Simulation summary

Compound  Space group  System  Method  Bulk modulus K [GPa]
Ti5Nb4Ir intermetallic  P4/mmm  on the lattice of Ti5Mo4Ir  DFT (PBEsol)  205